{"formula": "TbMoB4", "sg": "Pbam", "xc": "r2SCAN meta-GGA", "C44 [GPa]": 214, "C55 [GPa]": 211, "C66 [GPa]": 215}
{"formula": "Cu3O2(BO3)", "sg": "P2_1/c", "xc": "r2SCAN meta-GGA", "C46 [GPa]": 15.5}
{"formula": "Nb3Mo3AlSn", "sg": "R3", "xc": "r2SCAN meta-GGA", "C15 [GPa]": 0.1}
{"formula": "Sr2Cr3O8", "sg": "P-1", "xc": "r2SCAN+U", "C11 [GPa]": 242, "C12 [GPa]": 110, "C13 [GPa]": 82.4, "C22 [GPa]": 219, "C23 [GPa]": 75.9, "C33 [GPa]": 204}
{"formula": "MnPd3Pt3", "sg": "R-3", "xc": "r2SCAN meta-GGA", "C15 [GPa]": 18.6}
{"formula": "C3H6O2", "sg": "P2_1/c", "xc": "r2SCAN+rVV10", "C11 [GPa]": 17.3, "C12 [GPa]": 5.4, "C13 [GPa]": 9.4, "C22 [GPa]": 19.4, "C23 [GPa]": 9.8, "C33 [GPa]": 23.3}
{"formula": "Mg2Ru2SnGe", "sg": "P4mm", "xc": "r2SCAN meta-GGA", "C11 [GPa]": 164, "C12 [GPa]": 37.6, "C13 [GPa]": 57.0, "C33 [GPa]": 144, "C44 [GPa]": 28.7, "C66 [GPa]": 66.1}
{"formula": "BaGdCl5", "sg": "C2/c", "xc": "r2SCAN+rVV10", "C46 [GPa]": 4.9}
{"formula": "PtSc6S4", "sg": "Cmcm", "xc": "r2SCAN meta-GGA", "C44 [GPa]": 45.5, "C55 [GPa]": 58.6, "C66 [GPa]": 80.4}
{"formula": "Y4AsPTe2", "sg": "P2/m", "xc": "r2SCAN+rVV10", "C46 [GPa]": 22.0}
{"formula": "ZnGeAsP", "sg": "Cc", "xc": "r2SCAN meta-GGA", "C11 [GPa]": 150, "C12 [GPa]": 25.6, "C13 [GPa]": 54.7, "C22 [GPa]": 150, "C23 [GPa]": 54.7, "C33 [GPa]": 122}
{"formula": "Co2FeSi", "sg": "Fm-3m", "xc": "r2SCAN meta-GGA", "C11 [GPa]": 340, "C12 [GPa]": 171, "C44 [GPa]": 160}
{"formula": "CaNiIrGa2", "sg": "I-4m2", "xc": "r2SCAN meta-GGA", "C11 [GPa]": 146, "C12 [GPa]": 72.8, "C13 [GPa]": 81.7, "C33 [GPa]": 153, "C44 [GPa]": 46.9, "C66 [GPa]": 64.2}
{"formula": "NbPd5", "sg": "Cmmm", "xc": "r2SCAN meta-GGA", "C44 [GPa]": 87.2, "C55 [GPa]": 106, "C66 [GPa]": 96.3}
{"formula": "V6RuRh", "sg": "Cmmm", "xc": "r2SCAN meta-GGA", "C11 [GPa]": 415, "C12 [GPa]": 147, "C13 [GPa]": 147, "C22 [GPa]": 346, "C23 [GPa]": 210, "C33 [GPa]": 349}
{"formula": "RuP3O9", "sg": "P-1", "xc": "r2SCAN meta-GGA", "C24 [GPa]": -6.4, "C25 [GPa]": -13.2, "C26 [GPa]": 1.0, "C34 [GPa]": 9.4, "C35 [GPa]": -15.3, "C36 [GPa]": -6.7}
{"formula": "NiPt3B2", "sg": "C2/m", "xc": "r2SCAN meta-GGA", "C11 [GPa]": 315, "C12 [GPa]": 243, "C13 [GPa]": 177, "C22 [GPa]": 309, "C23 [GPa]": 173, "C33 [GPa]": 420}
{"formula": "Ba3In4O9", "sg": "R32", "xc": "r2SCAN meta-GGA", "C11 [GPa]": 209, "C12 [GPa]": 89.6, "C13 [GPa]": 62.7, "C33 [GPa]": 238, "C44 [GPa]": 28.4, "C14 [GPa]": -2.5}
{"formula": "CaRh2B2", "sg": "Fddd", "xc": "r2SCAN meta-GGA", "C11 [GPa]": 189, "C12 [GPa]": 129, "C13 [GPa]": 155, "C22 [GPa]": 278, "C23 [GPa]": 97.3, "C33 [GPa]": 232}
{"formula": "MgZnTe2", "sg": "Pna21", "xc": "r2SCAN+rVV10", "C11 [GPa]": 68.5, "C12 [GPa]": 35.9, "C13 [GPa]": 27.6, "C22 [GPa]": 68.5, "C23 [GPa]": 28.9, "C33 [GPa]": 79.5}
{"formula": "Fe2Ni5Pd2", "sg": "C2/m", "xc": "r2SCAN meta-GGA", "C46 [GPa]": 2.1}
{"formula": "Sr2InGe", "sg": "P2_1/m", "xc": "r2SCAN meta-GGA", "C46 [GPa]": 3.1}
{"formula": "BaMg2Ga2", "sg": "I4/mmm", "xc": "r2SCAN meta-GGA", "C11 [GPa]": 86.8, "C12 [GPa]": 13.3, "C13 [GPa]": 26.0, "C33 [GPa]": 68.3, "C44 [GPa]": 36.6, "C66 [GPa]": 29.4}
{"formula": "SrPtCuAl5", "sg": "Imm2", "xc": "r2SCAN meta-GGA", "C44 [GPa]": 53.6, "C55 [GPa]": 56.7, "C66 [GPa]": 71.0}
{"formula": "Sn3SbSe6", "sg": "P2_1/m", "xc": "r2SCAN+rVV10", "C11 [GPa]": 32.9, "C12 [GPa]": 28.8, "C13 [GPa]": 26.3, "C22 [GPa]": 85.3, "C23 [GPa]": 20.5, "C33 [GPa]": 34.2}
{"formula": "CuV6O15", "sg": "P1", "xc": "r2SCAN+U", "C24 [GPa]": -1.6, "C25 [GPa]": 3.6, "C26 [GPa]": -6.8, "C34 [GPa]": -7.5, "C35 [GPa]": 2.3, "C36 [GPa]": 0.5}
{"formula": "Ca2TaVO6", "sg": "P-1", "xc": "r2SCAN+U", "C24 [GPa]": 15.5, "C25 [GPa]": -10.3, "C26 [GPa]": 0.7, "C34 [GPa]": 6.6, "C35 [GPa]": -3.5, "C36 [GPa]": -18.1}
{"formula": "YMg11Pd", "sg": "C2/m", "xc": "r2SCAN meta-GGA", "C11 [GPa]": 90.6, "C12 [GPa]": 25.0, "C13 [GPa]": 22.2, "C22 [GPa]": 76.5, "C23 [GPa]": 40.4, "C33 [GPa]": 81.2}
{"formula": "BaAg3Ga", "sg": "Fmm2", "xc": "r2SCAN meta-GGA", "C11 [GPa]": 59.7, "C12 [GPa]": 58.0, "C13 [GPa]": 46.2, "C22 [GPa]": 59.0, "C23 [GPa]": 47.4, "C33 [GPa]": 77.2}
{"formula": "CaCu2F8", "sg": "I422", "xc": "r2SCAN meta-GGA", "C11 [GPa]": 42.1, "C12 [GPa]": 40.5, "C13 [GPa]": 27.3, "C33 [GPa]": 82.2, "C44 [GPa]": 2.2, "C66 [GPa]": 25.9}
{"formula": "CrNi5Zn4", "sg": "P4/mmm", "xc": "r2SCAN meta-GGA", "C11 [GPa]": 265, "C12 [GPa]": 82.2, "C13 [GPa]": 151, "C33 [GPa]": 213, "C44 [GPa]": 129, "C66 [GPa]": 69.4}
{"formula": "SmScO3", "sg": "Pnma", "xc": "r2SCAN meta-GGA", "C11 [GPa]": 314, "C12 [GPa]": 122, "C13 [GPa]": 132, "C22 [GPa]": 257, "C23 [GPa]": 115, "C33 [GPa]": 298}